SbVSe4 [P-6m2] by PBE+D3(BJ) -> magnetization M 0.15 μ_B/atom
Sc1 Te4 V1 [P-6m2, no. 187] by vdW-DF-cx -> magnetization M 0.15 μ_B/atom
Co1 Nb2 Ru1 [P4/mmm, no. 123] by r2SCAN -> magnetization M 0.00 μ_B/atom
Fe4 S1 Te3 [Pmm2, no. 25], +2% biaxial strain parallel to (100), zero out-of-plane strain by r2SCAN -> magnetization M 1.27 μ_B/atom
Fe1 La1 Ni4 [P-6m2, no. 187] by WC -> magnetization M 0.64 μ_B/atom
FeIrNi2 [Pmm2], +1% uniaxial strain along [010] by PBE -> magnetization M 1.05 μ_B/atom
Co2 Mn1 Ni4 Pd1 [P-4m2, no. 115] by PBEsol -> magnetization M 1.12 μ_B/atom
I1 O1 Pr1 [P4/nmm, no. 129] by PBE -> magnetization M 0.67 μ_B/atom